Calculations on the dissociation of adsorbed COH into adsorbed CO and H on Pt(111) with r²SCAN+rVV10//rev-vdW-DF2 (remark: not checked against measurements) yield a reaction energy (each species adsorbed separately) of -0.52 eV.

Calculations on the band of the Zn-C stretch of CH2 bonded to C and Zn (one mode per cell) at the reacting site after the step ZnEt2 → ZnEt* + Et* on Rh(111) (clean) (1.0 nm² cell) with r²SCAN+rVV10 (remark: not checked against measurements; the product may have lower forms) yield an infrared intensity (per cell, field normal to the surface) of 3.4 km/mol.